amorphous In-Ga-Zn oxide (In:Ga:Zn = 3:1:1), Ga atom (neighbours O at 1.82, 1.84, 1.84 and 1.88 Å; nearest metal Ga at 3.08 Å), defect-free, quenched sample 6 / HSE06 ΔSCF on r2SCAN geometries (remark: not checked against measurements; a learned potential made the glass) / core-level Ga 2p binding-energy shift (relative to its element's mean in the defect-free film): -0.25 eV
amorphous In-Ga oxide (In:Ga = 2:1), Ga atom (with a share of the trapped electrons; neighbours O at 1.96, 2.00, 2.02 and 2.02 Å; nearest metal In at 2.77 Å; 1.91 Å from the defect) at an O vacancy holding one H (charge -1; as H on metal; the missing O was bonded to 1 In and 2 Ga; nearest metals In at 1.7 Å, Ga at 1.9 Å, Ga at 2.4 Å, In at 3.2 Å and Ga at 3.4 Å) / r2SCAN ΔSCF (remark: not checked against measurements; a learned potential made the glass; it may ionize in a larger cell; metals trap two of the electrons, and in HSE06 such forms are almost never as stable as charge +1; without the cell's charged background, about 0.2 eV higher per unit of positive charge) / core-level Ga 2p binding-energy shift (relative to its element's mean in the defect-free film): -0.81 eV
non-crystalline In–Ga–Zn oxide with [In]:[Ga]:[Zn] = 1:4:1, Ga atom (neighbours O at 1.83, 1.84 and 1.89 Å; H at 1.56 Å; nearest metal Ga at 3.12 Å; 1.5 Å from the defect) at an O vacancy holding two H (charge +2; as one H on metal and a hydroxyl; the missing O was bonded to 3 Ga; nearest metals Ga at 1.5 Å, Zn at 2.9 Å, Ga at 3.0 Å, Ga at 3.0 Å and Ga at 3.0 Å) / LAK ΔSCF on r2SCAN geometries (remark: not checked against measurements; a learned potential made the glass; includes a lasting rearrangement of the glass; without the cell's charged background, about 0.2 eV higher per unit of positive charge) / core-level Ga 2p binding-energy shift (relative to its element's mean in the defect-free film): -0.31 eV
non-crystalline In–Ga–Zn oxide with [In]:[Ga]:[Zn] = 1:2:1, Ga atom (with a share of the trapped electrons; neighbours O at 1.86, 1.98 and 1.99 Å; nearest metal Zn at 2.36 Å; 3.17 Å from the defect) at interstitial H (charge -1; as a hydroxyl; nearest metals Zn at 2.2 Å, Ga at 2.2 Å, In at 2.7 Å, Zn at 2.8 Å and Ga at 3.1 Å) / LAK ΔSCF on r2SCAN geometries (remark: not checked against measurements; a learned potential made the glass; metals trap two of the electrons, and in HSE06 such forms are almost never as stable as charge +1; without the cell's charged background, about 0.2 eV higher per unit of positive charge) / core-level Ga 2p binding-energy shift (relative to its element's mean in the defect-free film): -0.66 eV
amorphous Ga2O3, Ga atom (neighbours O at 1.91, 1.91, 1.92 and 1.99 Å; H at 1.64 Å; nearest metal Ga at 2.75 Å; 1.64 Å from the defect) at an O vacancy with one H 2.6 Å away (charge -1; as H on metal; the missing O was bonded to 4 Ga; the metals nearest to the vacant site are Ga at 1.5 Å, Ga at 1.8 Å, Ga at 2.3 Å, Ga at 2.3 Å and Ga at 3.3 Å) / LAK ΔSCF on r2SCAN geometries (remark: not checked against measurements; a learned potential made the glass; metals trap two of the electrons; without the cell's charged background, about 0.2 eV higher per unit of positive charge) / core-level Ga 2p binding-energy shift (relative to its element's mean in the defect-free film): -0.28 eV
amorphous oxide of Ga and Zn in the atomic ratio 2:1, Ga atom (neighbours O at 1.80, 1.85, 1.88 and 1.93 Å; nearest metal Ga at 2.76 Å; 2.39 Å from the defect) at an O vacancy (charge +2; the missing O was bonded to 2 Ga and 1 Zn; nearest metals Ga at 2.0 Å, Ga at 2.4 Å, Zn at 2.9 Å, Ga at 3.0 Å and Zn at 3.7 Å) / LAK ΔSCF on r2SCAN geometries (remark: not checked against measurements; a learned potential made the glass; includes a lasting rearrangement of the glass; without the cell's charged background, about 0.2 eV higher per unit of positive charge) / core-level Ga 2p binding-energy shift (relative to its element's mean in the defect-free film): 0.66 eV
amorphous oxide of In and Ga in the atomic ratio 1:2, Ga atom (neighbours O at 1.82, 1.88, 1.91 and 1.92 Å; nearest metal Ga at 2.99 Å; 2.25 Å from the defect) at an O vacancy (charge +2; the missing O was bonded to 3 Ga; nearest metals Ga at 2.0 Å, Ga at 2.1 Å, Ga at 2.2 Å, In at 3.2 Å and Ga at 3.7 Å) / r2SCAN ΔSCF (remark: not checked against measurements; a learned potential made the glass; includes a lasting rearrangement of the glass; without the cell's charged background, about 0.2 eV higher per unit of positive charge) / core-level Ga 2p binding-energy shift (relative to its element's mean in the defect-free film): 0.83 eV
pseudomorphic Al0.25Ga0.75N layer on a GaN(0001) substrate, Ga atom (bonded to 3 N at 1.93 to 1.94 Å; 2.0 Å from the defect's centre; 6.2 Å into the GaN from the interface at the Ga face (0001) of GaN) at an N vacancy (charge +1; 6.2 Å into the GaN from the interface at the N face (000-1) of GaN) in a stack / HSE06 ΔSCF (remark: atoms' shifts narrowly missed their lab check; one small model of the interface; the alloy is an ordered stand-in) / core-level Ga 2p binding-energy shift (relative to the same atom without the defect): 0.61 eV
amorphous oxide of In and Ga in the atomic ratio 1:5, Ga atom (neighbours O at 1.86, 1.86 and 1.87 Å; H at 1.55 Å; nearest metal Ga at 3.23 Å; 1.55 Å from the defect) at an O vacancy holding one H (charge +1; as H on metal; the missing O was bonded to 1 In and 2 Ga; nearest metals Ga at 1.7 Å, In at 2.2 Å, Ga at 2.8 Å, Ga at 3.0 Å and Ga at 3.3 Å) / HSE06 ΔSCF on r2SCAN geometries (remark: not checked against measurements; a learned potential made the glass; includes a lasting rearrangement of the glass; without the cell's charged background, about 0.2 eV higher per unit of positive charge) / core-level Ga 2p binding-energy shift (relative to its element's mean in the defect-free film): -0.51 eV
amorphous Ga-Zn oxide (Ga:Zn = 1:1), Ga atom (neighbours O at 1.83, 1.83, 1.84 and 1.85 Å; nearest metal Ga at 3.02 Å), defect-free, quenched sample 5 / HSE06 ΔSCF on r2SCAN geometries (remark: not checked against measurements; a learned potential made the glass) / core-level Ga 2p binding-energy shift (relative to its element's mean in the defect-free film): -0.27 eV
GaAs, antisite gallium on the arsenic sublattice adjacent to a substitutional copper impurity at the gallium site, charge -2, atom: Ga with 3 Ga at 2.40 Å and 1 Cu at 2.66 Å, part of the defect / r2SCAN ΔSCF (remark: such values missed their lab check, which had only other elements; one k-point can split like atoms by about 0.3 eV) / core-level Ga 2p binding-energy shift (relative to the perfect crystal): -1.45 eV / initial-state part of the Ga 2p shift (relative to the perfect crystal): -1.16 eV / final-state (screening) part of the Ga 2p shift (relative to the perfect crystal): -0.29 eV
ordered Hf0.5Zr0.5O2 (Pc), substitutional gallium impurity at the hafnium site adjacent to a substitutional carbon impurity at the oxygen site, polar orthorhombic phase, Hf and Zr in alternate (001) planes, charge -3, on the O site with 2 Hf at 2.12 to 2.24 Å and 2 Zr at 2.15 to 2.26 Å, atom: Ga with 1 C at 1.94 Å and 4 O at 1.94 to 2.44 Å, part of the defect / PBEsol ΔSCF on r2SCAN geometries (remark: such values missed their lab check, which had only other elements) / core-level Ga 2p binding-energy shift (relative to Ga on Hf's site at charge -1): -0.96 eV
amorphous oxide of Ga and Zn in the atomic ratio 1:5, Ga atom (neighbours O at 1.81, 1.84 and 1.85 Å; H at 1.61 Å; nearest metal Zn at 2.95 Å; 1.61 Å from the defect) at an O vacancy holding one H (charge +1; as H on metal; the missing O was bonded to 1 Ga and 3 Zn; nearest metals Zn at 1.9 Å, Ga at 2.0 Å, Zn at 2.0 Å, Zn at 2.4 Å and Zn at 3.1 Å) / r2SCAN ΔSCF (remark: not checked against measurements; a learned potential made the glass; without the cell's charged background, about 0.2 eV higher per unit of positive charge) / core-level Ga 2p binding-energy shift (relative to its element's mean in the defect-free film): -0.51 eV
non-crystalline In–Ga–Zn oxide with [In]:[Ga]:[Zn] = 1:3:6, Ga atom (with a share of the trapped electrons; neighbours O at 1.90, 1.94 and 1.99 Å; nearest metal Zn at 2.47 Å; 1.79 Å from the defect) at an O vacancy holding one H (charge -1; as H on metal; the missing O was bonded to 1 Ga and 3 Zn; nearest metals Zn at 1.7 Å, Ga at 1.8 Å, Zn at 2.1 Å, Zn at 2.1 Å and Ga at 3.4 Å) / LAK ΔSCF on r2SCAN geometries (remark: not checked against measurements; a learned potential made the glass; it may ionize in a larger cell; metals trap two of the electrons, and in HSE06 such forms are almost never as stable as charge +1; without the cell's charged background, about 0.2 eV higher per unit of positive charge) / core-level Ga 2p binding-energy shift (relative to its element's mean in the defect-free film): -0.81 eV
amorphous oxide of In and Ga in the atomic ratio 1:1, Ga atom (neighbours O at 1.79, 1.83, 1.85 and 1.89 Å; nearest metal In at 2.87 Å), non-defective cell, melt-quench realization 5 / LAK ΔSCF on r2SCAN geometries (remark: not checked against measurements; a learned potential made the glass) / core-level Ga 2p binding-energy shift (relative to its element's mean in the defect-free film): -0.35 eV
non-crystalline In–Ga–Zn oxide with [In]:[Ga]:[Zn] = 2:3:1, Ga atom (with a share of the trapped electrons; neighbours O at 1.88, 1.90 and 2.01 Å; nearest metal Ga at 2.64 Å; 1.57 Å from the defect) at an O vacancy (charge 0; the missing O was bonded to 1 In and 2 Ga; nearest metals Ga at 1.6 Å, Ga at 1.6 Å, In at 2.3 Å, Ga at 3.5 Å and Ga at 3.8 Å) / HSE06 ΔSCF on r2SCAN geometries (remark: not checked against measurements; a learned potential made the glass) / core-level Ga 2p binding-energy shift (relative to its element's mean in the defect-free film): 0.09 eV